SrPbSn2O6 (I-42m), -1.5% biaxial strain in the (100) plane by DFT-LDA → directional harmonic mean hole mass ⟨1/m_h*⟩⁻¹ 1.488 m_e
Ba2 Bi1 Dy1 O6 (Fm-3m) by GGA-PBEsol → lattice parameter a 8.587 Å, volumetric mass density 7.784 g/cc, average nearest-neighbor distance 2.312 Å, minimum first-shell coordination distance d_min of Ba 3.036 Å, longest Ba–neighbour distance in the first coordination sphere 3.036 Å [expt.: a = 8.583 Å (ordered perovskite)]
Ge1 V8 (I4/mmm) by r²SCAN+rVV10 → E_f -0.13 eV per atom
ordered HgSe₀.₁₂₅Te₀.₈₇₅ (Fmm2) by MACE-MPA-0 (machine-learned potential) → arithmetic mean of the Voigt and Reuss shear moduli 14.24 GPa, E_VRH 37.90 GPa, Voigt-Reuss-Hill Poisson ratio ν_VRH 0.331, longitudinal sound speed in the polycrystalline material 2.766 km s⁻¹, polycrystalline transverse sound velocity 1.390 km s⁻¹, θ_D from elastic constants 140.2 K
chalcopyrite silver gallium ditelluride by HSE → computed band gap 1.19 eV [expt.: band gap = 1.32 eV (chalcopyrite, direct)]
FeCo7 (P-6m2) by HSE (remark: doubtful: the cell isn't fully relaxed) → E_f -0.10 eV per atom
LaV2Si2C (P4/mmm) by PET-MAD-S 1.6 (machine-learned potential) → bulk modulus B 129 GPa
Mo1 Rh1 (Pmma) by GGA-PBEsol → V/N 14.3 Å³/atom